Computed values

Calculations on the (100) surface of Co2ZrSi2 (space group I4/mmm) (3.7 Å slab) with PBEsol yield an avg. NN distance rNN of 2.310 Å, a slab thickness d between the centres of the outermost atoms of 2.457 Å and a shortest interatomic distance of 2.213 Å.
Calculations on the (110) surface of Pb2SSe (space group P4/mmm) (12.2 Å slab) with PBE yield an avg. NN distance rNN of 2.805 Å, a slab thickness d between the centres of the outermost atoms of 9.178 Å and a shortest interatomic distance of 2.724 Å.
With PBEsol, we obtain for the (11-20) surface of InGaSb2 (space group P3m1) (4.5 Å slab) an avg. NN distance rNN of 2.649 Å, a slab thickness d between the centres of the outermost atoms of 3.029 Å and a shortest interatomic distance of 2.605 Å.
With PBE, we obtain for the (110) surface of cubic gallium nitride (11.2 Å slab) an avg. NN distance rNN of 1.934 Å, a slab thickness d between the centres of the outermost atoms of 9.727 Å and a shortest interatomic distance of 1.862 Å.
With PBEsol, we obtain for the (11-20) surface of In4AlP3Sb2 (space group R3m) (4.3 Å film) an avg. NN distance rNN of 2.500 Å, a slab thickness d between the centres of the outermost atoms of 3.257 Å and a shortest interatomic distance of 2.326 Å.
Calculations on the (010) surface of In3Ga2P3As2 (space group Imm2) (6.1 Å film) with LDA yield an avg. NN distance rNN of 2.449 Å, a slab thickness d between the centres of the outermost atoms of 4.660 Å and a shortest interatomic distance of 2.340 Å.
With PBEsol, we obtain for the (001) surface of Fe2GeSi (space group P2_1) (4.5 Å slab) an avg. NN distance rNN of 2.313 Å, a slab thickness d between the centres of the outermost atoms of 3.849 Å and a shortest interatomic distance of 2.295 Å.
Calculations on the (110) surface of FeCoNi2 (space group P4mm) (6.9 Å film) with PBEsol yield an avg. NN distance rNN of 2.393 Å, a slab thickness d between the centres of the outermost atoms of 5.275 Å and a shortest interatomic distance of 2.357 Å.